Computed values

DFT (LDA) predicts that TiV3S8 (Immm) (remark: doubtful: it includes the strain energy of another functional's geometry) has an alloy formation enthalpy from the P42/mnm parent compounds TiS₂ and VS₂ of 10.23 meV atom⁻¹. DFT (PBEsol) gives titanium vanadium sulfide (TiVS₄) (I4₁md, no. 109) (remark: doubtful: the cell and its end members may not have kept one structure) an alloy formation enthalpy from the P42/mnm parent compounds TiS₂ and VS₂ of 15.32 meV atom⁻¹.